bare TiN(100) slab, reaction Mo(cht)(CO)3 → Mo(cht)(CO)2* + CO* (Mo(cht)(CO)3 = tricarbonyl(cycloheptatriene)molybdenum) at a full inhibitor layer of pyridine (bound by pyridine → C5H4N* + ½ H2; 4.5 per nm²), 1.78 nm² periodic slab model | r2SCAN+rVV10 (remark: not checked against measurements; from a constrained structure, not a true saddle; its electronic state is in doubt) | barrier height measured from the adsorbed state: 6.64 eV
amorphous SiO2 with 4.1 OH per nm², reaction O-[C10H23Si]* + Ru(EtCp)2 → O-Ru(EtCp)* + [C10H23Si]EtCp (Ru(EtCp)2 = bis(ethylcyclopentadienyl)ruthenium) at a full inhibitor layer of (dimethylamino)dimethyl(octyl)silane (bound by SiMe2(nOct)(NMe2) + H* → SiC10H23* + C2H7N; 2.8 per nm²), 1.45 nm² cell, gas at 10 Pa | transition-state theory on ωB97M-V//r2SCAN+rVV10 (remark: not checked against measurements; a structure isn't fully relaxed; from a constrained structure, not a true saddle; one patch of a glass that a learned potential made; the final products' energy is unknown; the slab has a lower form; with estimated vibrations) | common logarithm of the net per-site reaction rate in s⁻¹ at 150 °C, competition from other reactions ignored: -56.3 | common logarithm of the net per-site reaction rate in s⁻¹ at 250 °C, competition from other reactions ignored: -46.1 | common logarithm of the net per-site reaction rate in s⁻¹ at 350 °C, competition from other reactions ignored: -39.2
clean copper (111) surface, bis(ethylcyclopentadienyl)ruthenium adsorbed on a full inhibitor layer of 1,3-diisopropylimidazol-2-ylidene (bound by IiPr → IiPr*; 1.3 per nm²), A = 1.48 nm², P = 10 Pa | transition-state theory on optB88-vdW//r2SCAN+rVV10 (remark: not checked against measurements; with estimated vibrations) | log10(θ) at adsorption-desorption equilibrium for the intact molecule, 250 °C, reactions ignored: -5.7
bare Rh(111), inhibitor layer of aniline (bound by aniline → C6H6N* + ½ H2), 0.99 nm² cell | RPBE//r2SCAN+rVV10 (remark: r2SCAN+rVV10 missed its lab check on layers' densities and losses; its electronic state is in doubt) | areal density at saturation (limit: no sites left, or further molecules bound more than 2.0 eV less strongly than the first): 4.0 molecules per nm²
clean tungsten (110) surface, MoO2Br2 adsorbed, 1.13 nm² periodic slab model | optB88-vdW//r2SCAN+rVV10 (remark: not checked against measurements; a lower, reacted state exists) | E_ads of the molecule (negative = bound): -4.94 eV
clean molybdenum (110) surface, MoF6 adsorbed on a full inhibitor layer of pyridine (bound by pyridine → C5H4N* + ½ H2; 4.6 per nm²), less one molecule per cell,, A = 1.54 nm², P = 10 Pa | transition-state theory on rev-vdW-DF2//r2SCAN+rVV10 (remark: not checked against measurements; the inhibitors move aside, over an unknown barrier; with estimated vibrations) | log10(θ) at adsorption-desorption equilibrium for the intact molecule, 400 °C, reactions ignored: 0.0
non-crystalline HfO2 with 6.7 surface OH groups per square nanometer, reaction [C2H4S2]H* + HfCl4 → [C2H4S2]HfCl3* + HCl at a full inhibitor layer of 1,2-ethanedithiol (bound by ethanedithiol + OH* → C2H5S2* + H2O; 3.3 per nm²), less one molecule per cell,, 1.19 nm² periodic slab model | optB88-vdW//r2SCAN+rVV10 (remark: not checked against measurements; one patch of a glass that a learned potential made) | apparent activation energy relative to the separated reactants: -0.23 eV | barrier height measured from the adsorbed state: 1.10 eV | final-state energy with products adsorbed, relative to reactants at infinite separation: -0.76 eV | ΔE_rxn (separated reactants → separated products): -0.14 eV
bare cubic TaN(100), distorted, reaction [C2H3O2]* + Ta(NMe2)5 → NMe2* + [C2H3O2]Ta(NMe2)4* (Ta(NMe2)5 = pentakis(dimethylamido)tantalum) at a full inhibitor layer of acetic acid (bound by AcOH → C2H3O2* + ½ H2; 5.2 per nm²), less one molecule per cell,, 1.54 nm² cell | r2SCAN+rVV10 (remark: not checked against measurements; from a constrained structure, not a true saddle; the ideal slab's distortion is peculiar to this cell) | apparent activation energy relative to the separated reactants: 1.82 eV | barrier height measured from the adsorbed state: 3.03 eV
Si(100)-2×1 fully covered by H–Si–Si–NH2 dimers with the same orientation along the row, (cyclopentadienyl)tris(dimethylamido)hafnium adsorbed, A = 1.18 nm², P = 10 Pa | transition-state theory on HSE06-D3(BJ)//r2SCAN+rVV10 (remark: not checked against measurements) | log10(θ) at adsorption-desorption equilibrium for the intact molecule, 250 °C, reactions ignored: -8.4
amorphous Si3N4 with 4.3 NH2 and 4.3 NH per nm², carrying the product of N-H* + Ru(cymene)(chd) → N-Ru(cymene)(chd·H)*, reaction Ru(cymene)(chd·H)* + H2 → RuH(cymene)* + chd·H2, 1.16 nm² periodic slab model | rev-vdW-DF2//r2SCAN+rVV10 (remark: not checked against measurements; its edge-sharing tetrahedra may be unusually reactive; one patch of a glass that a learned potential made; the reference surface relaxed to a lower form; the slab has a lower form; the surface rearranged as it relaxed) | ΔE_rxn (separated reactants → separated products): 1.13 eV
clean platinum (111) surface, reaction C6H17N2Si* → CH2* + C5H15N2Si* at a full inhibitor layer of bis(dimethylamino)dimethylsilane (bound by SiMe2(NMe2)2 → SiC6H17N2* + ½ H2; 1.2 per nm²), 1.67 nm² periodic slab model | RPBE//r2SCAN+rVV10 (remark: r2SCAN+rVV10 missed its lab check on layers' densities and losses; the products may lie far above their lowest places) | reaction energy to the adsorbed products: 0.10 eV
amorphous Al2O3 with 7.2 OH/nm² after ruthenocene reacts as O-H* + RuCp2 → O-Ru(C5H5)* + CpH, reaction Ru(C5H5)* + H2 → RuH* + CpH, A = 1.11 nm², P = 10 Pa | transition-state theory on rev-vdW-DF2//r2SCAN+rVV10 (remark: not checked against measurements; a bond of the adsorbed molecule is much longer than in the gas; a lower path may exist; one patch of a glass that a learned potential made; the slab has a lower form; with estimated vibrations) | base-10 logarithm of the unimolecular rate constant from the adsorbed state in s⁻¹ at 250 °C: 1.2
AlN(0001), with NH2 on three in four of the top Al atoms and NH3 on the rest, carrying the product of Mo(MeCp)(CO)2(NO) → Mo(MeCp)(CO)(NO)* + CO, H2 adsorbed, 1.00 nm² cell, gas at 10 Pa | transition-state theory on rev-vdW-DF2//r2SCAN+rVV10 (remark: not checked against measurements; the polar slab has an unscreened field) | log10(θ) at adsorption-desorption equilibrium for the intact molecule, 250 °C, reactions ignored: -7.1
Si0.5Ge0.5(100) with Si–Ge dimers each carrying OH on the Si and H on the Ge, the OH alternating sides along the row, reaction O-H* + MoO2Cl2 → O-MoOCl2(OH)*, A = 1.22 nm², P = 10 Pa | transition-state theory on rev-vdW-DF2//r2SCAN+rVV10 (remark: this method missed its lab check on sticking probabilities; a lower, reacted state exists; one random arrangement of the alloy; with estimated vibrations) | base-10 logarithm of the unimolecular rate constant from the adsorbed state in s⁻¹ at 250 °C: 5.7
wurtzite CoO(0001) with 5.7 bridging OH per nm² (a model of cobalt's native oxide), carrying the product of Ru(EtCp)2 → C14H17Ru* + H* (by C-H scission, and then H2O leaves to the gas, taking the surface's OH with it), H2 adsorbed, 1.40 nm² periodic slab model | transition-state theory on r2SCAN+rVV10 (remark: not checked against measurements; the precursor's own reaction is doubtful) | Arrhenius activation energy of molecular desorption at 250 °C: 0.02 eV | log10 A (s⁻¹), molecular desorption, 250 °C: 12.7 | log10 of the molecular desorption rate constant in s⁻¹ at 150 °C: 12.5 | log10 of the molecular desorption rate constant in s⁻¹ at 250 °C: 12.5 | log10 of the molecular desorption rate constant in s⁻¹ at 350 °C: 12.5 | log10 of the molecular desorption rate constant in s⁻¹ at 450 °C: 12.5
0.25 ML O(hcp)/Ru(0001) in the (2×2) phase, tetrakis(dimethylamido)hafnium adsorbed on a full inhibitor layer of (dimethylamino)trimethylsilane (bound by SiMe3(NMe2) → SiC3H9* + C2H6N*; 1.1 per nm²), less one molecule per cell,, 1.76 nm² periodic slab model | r2SCAN+rVV10 | shortest nitrogen–ruthenium distance, from the molecule to the surface: 2.25 Å | shortest hafnium–ruthenium distance, from the molecule to the surface: 2.82 Å | shortest hafnium–oxygen distance, from the molecule to the surface: 2.20 Å | height of the precursor's Hf relative to the undisturbed layer's topmost non-H atom: -1.0 Å | net molecular charge in the adsorbed state (Bader partitioning): 0.32 e
amorphous WO3 with 4.1 OH per nm² (a model of tungsten's native oxide), reaction MoCl5 → MoCl4* + Cl* at a full inhibitor layer of acetic acid (bound by AcOH + OH* → C2H3O2* + H2O; 3.4 per nm²), less one molecule per cell,, 1.46 nm² cell, gas at 10 Pa | transition-state theory on HSE06-D3(BJ)//r2SCAN+rVV10 (remark: not checked against measurements; a higher saddle may lie on the way; an unconfirmed saddle; one patch of a glass that a learned potential made; the product can fall back, so it assumes a further step that takes 1 s; with estimated vibrations) | common logarithm of the net per-site reaction rate in s⁻¹ at 250 °C, competition from other reactions ignored: -1.1 | common logarithm of the net per-site reaction rate in s⁻¹ at 400 °C, competition from other reactions ignored: -3.8 | common logarithm of the net per-site reaction rate in s⁻¹ at 550 °C, competition from other reactions ignored: -5.6
disordered RuO2/Ru(0001) with 3.8 OH nm⁻², a stand-in for ruthenium's native oxide, reaction C2H3O2* + H2O → AcOH + OH* at a full inhibitor layer of acetic acid (bound by AcOH + OH* → C2H3O2* + H2O; 3.8 per nm²), 1.57 nm² periodic slab model | r2SCAN+rVV10 (remark: its electronic state is in doubt; one patch of a glass that a learned potential made; other bonds change too) | d_TS(H–O) of the bond formed in the reaction: 1.12 Å | d_TS(O–H) of the bond cleaved in the reaction: 1.40 Å | shorter of the two scissile oxygen–ruthenium bond distances at the transition state: 2.15 Å | oxygen–ruthenium distance in the transition state for the longer of the two such bonds broken in the reaction: 2.96 Å | TS imaginary frequency (lower bound): 432 cm⁻¹
amorphous MoO3 slab with a surface OH density of 4.1 per nm², modeling the native oxide on molybdenum, reaction O-H* + Ru(EtCp)2 → O-Ru(EtCp)* + EtCpH (Ru(EtCp)2 = bis(ethylcyclopentadienyl)ruthenium) at a full inhibitor layer of 3-hexyne (bound by hexyne + H* → C6H11*; 2.7 per nm²), less one molecule per cell,, A = 1.46 nm², P = 10 Pa | transition-state theory on HSE06-D3(BJ)//r2SCAN+rVV10 (remark: not checked against measurements; an unconfirmed saddle; one patch of a glass that a learned potential made; the separated products may be too high; with estimated vibrations) | common logarithm of the net per-site reaction rate in s⁻¹ at 150 °C, competition from other reactions ignored: -24.4 | common logarithm of the net per-site reaction rate in s⁻¹ at 250 °C, competition from other reactions ignored: -20.0 | common logarithm of the net per-site reaction rate in s⁻¹ at 350 °C, competition from other reactions ignored: -16.9
amorphous Ta2O5 with 4.7 OH per nm² after the reaction O-H* + MoCp2H2 → O-MoH(C5H5)2* + H2, H2 adsorbed, 1.27 nm² periodic slab model | ωB97M-V//r2SCAN+rVV10 (remark: not checked against measurements; one patch of a glass that a learned potential made; the precursor's own reaction is doubtful; the slab has a lower form) | E_ads of the molecule (negative = bound): -0.10 eV
4H-SiC(0001), with one OH on each top Si atom, reaction Ru(dmbd)(CO)3 → Ru(dmbd)(CO)2* + CO (Ru(dmbd)(CO)3 = tricarbonyl(2,3-dimethylbutadiene)ruthenium), 0.98 nm² cell, gas at 10 Pa | transition-state theory on r2SCAN+rVV10 (remark: this method missed its lab check on sticking probabilities; from a constrained structure, not a true saddle; on the hexagonally stacked one of this polytype's two terraces; with estimated vibrations) | common logarithm of the net per-site reaction rate in s⁻¹ at 150 °C, competition from other reactions ignored: -21.5 | common logarithm of the net per-site reaction rate in s⁻¹ at 250 °C, competition from other reactions ignored: -18.0 | common logarithm of the net per-site reaction rate in s⁻¹ at 350 °C, competition from other reactions ignored: -15.6 | common logarithm of the net per-site reaction rate in s⁻¹ at 450 °C, competition from other reactions ignored: -13.8
clean cobalt (0001) surface, H2O adsorbed on a full inhibitor layer of ethanol (bound by EtOH → C2H5O* + ½ H2; 5.4 per nm²), 1.47 nm² periodic slab model | r2SCAN+rVV10 (remark: includes a rearrangement of the surface) | shortest oxygen–cobalt distance, from the molecule to the surface: 2.12 Å | shortest hydrogen–oxygen distance, from the molecule to the surface: 1.47 Å | largest O-H bond stretch on adsorption: 7 % | net molecular charge in the adsorbed state (Bader partitioning): 0.00 e
a-Si2N2O (NH2: 1.7 nm⁻², OH: 3.4 nm⁻², NH: 3.4 nm⁻²), tetrakis(tert-butoxo)hafnium adsorbed, 1.18 nm² periodic slab model | transition-state theory on optB88-vdW//r2SCAN+rVV10 (remark: not checked against measurements; a lower, reacted state exists; crowded by its periodic images; one patch of a glass that a learned potential made; the slab has a lower form) | Arrhenius activation energy of molecular desorption at 250 °C: 1.52 eV | log10 of the molecular desorption rate constant in s⁻¹ at 150 °C: 4.5 | log10 of the molecular desorption rate constant in s⁻¹ at 250 °C: 8.0 | log10 of the molecular desorption rate constant in s⁻¹ at 350 °C: 10.3 | log10 of the molecular desorption rate constant in s⁻¹ at 450 °C: 12.0
hydroxylated wurtzite ZnO(0001), with 5.6 bridging OH per nm², reaction O-H* + Hf(NMe2)4 → O-Hf(NMe2)3* + HNMe2 (Hf(NMe2)4 = tetrakis(dimethylamido)hafnium) at a full inhibitor layer of aniline (bound by aniline + OH* → C6H6N* + H2O; 4.9 per nm²), less one molecule per cell,, 1.44 nm² cell | HSE06-D3(BJ)//r2SCAN+rVV10 (remark: not checked against measurements; from a constrained structure, not a true saddle; its electronic state is in doubt; the polar slab has an unscreened field) | apparent activation energy relative to the separated reactants: 3.28 eV | barrier height measured from the adsorbed state: 4.03 eV | ΔE_TS = E_TS(with inhibitor) − E_TS(without inhibitor), best site on each surface: 6.35 eV